| crystal | space group | theory | result |
|---|---|---|---|
| TiCl2F | I41md | r²SCAN+U+rVV10 | current spin polarization along the optimal direction 0.0 %; max. AM spin splitting 0.00 eV; average altermagnetic (AM) splitting of opposite-spin bands 0.000 eV; energy of the lowest non-altermagnetic order relative to the lowest altermagnetic order -0.2 meV per magnetic atom |
| chromium arsenate (CrAsO4) | #113 | r²SCAN+U | current spin polarization along the optimal direction 0.0 %; max. AM spin splitting 0.00 eV; average altermagnetic (AM) splitting of opposite-spin bands 0.000 eV; energy of the lowest non-altermagnetic order relative to the lowest altermagnetic order -2.3 meV per magnetic atom |
| NaCu2F6 | P41 | r2SCAN meta-GGA | current spin polarization along the optimal direction 0.0 %; max. AM spin splitting 0.00 eV; average altermagnetic (AM) splitting of opposite-spin bands 0.000 eV; energy of the lowest non-altermagnetic order relative to the lowest altermagnetic order -2.5 meV per magnetic atom |
| Fe2Na2OS2 | #139 | r²SCAN+rVV10 | current spin polarization along the optimal direction 0.0 %; max. AM spin splitting 0.00 eV; average altermagnetic (AM) splitting of opposite-spin bands 0.000 eV; energy of the lowest non-altermagnetic order relative to the lowest altermagnetic order -32.6 meV per magnetic atom |
| LiFeO3 | R3c | r²SCAN+U | current spin polarization along the optimal direction 0.0 %; max. AM spin splitting 0.00 eV; average altermagnetic (AM) splitting of opposite-spin bands 0.000 eV; energy of the lowest non-altermagnetic order relative to the lowest altermagnetic order -28.0 meV per magnetic atom |
| Co2(OH)3Cl | R-3m | r2SCAN meta-GGA | current spin polarization along the optimal direction 0.0 %; max. AM spin splitting 0.00 eV; average altermagnetic (AM) splitting of opposite-spin bands 0.000 eV |
| titanium(III) oxyfluoride (TiOF) | #31 | r²SCAN+U | current spin polarization along the optimal direction 0.0 %; max. AM spin splitting 0.00 eV; average altermagnetic (AM) splitting of opposite-spin bands 0.000 eV; energy of the lowest non-altermagnetic order relative to the lowest altermagnetic order -16.5 meV per magnetic atom |
| nickel oxyhydroxide (NiO(OH)) | #8 | r²SCAN+U | current spin polarization along the optimal direction 0.0 %; max. AM spin splitting 0.00 eV; average altermagnetic (AM) splitting of opposite-spin bands 0.000 eV |
| double perovskite La2NiO6Pt | - | r²SCAN+U | current spin polarization along the optimal direction 0.0 %; max. AM spin splitting 0.00 eV; average altermagnetic (AM) splitting of opposite-spin bands 0.000 eV; energy of the lowest non-altermagnetic order relative to the lowest altermagnetic order -7.0 meV per magnetic atom |
| CrCuS3Sr | #63 | r2SCAN meta-GGA | current spin polarization along the optimal direction 0.0 %; max. AM spin splitting 0.00 eV; average altermagnetic (AM) splitting of opposite-spin bands 0.000 eV; energy of the lowest non-altermagnetic order relative to the lowest altermagnetic order -20.6 meV per magnetic atom |
| K2CrCl4F2 | C2/m | r²SCAN+U | current spin polarization along the optimal direction 0.0 %; max. AM spin splitting 0.00 eV; average altermagnetic (AM) splitting of opposite-spin bands 0.000 eV |
| LiMn2NPd | #123 | r2SCAN meta-GGA | current spin polarization along the optimal direction 0.0 %; max. AM spin splitting 0.00 eV; average altermagnetic (AM) splitting of opposite-spin bands 0.000 eV; energy of the lowest non-altermagnetic order relative to the lowest altermagnetic order -78.8 meV per magnetic atom |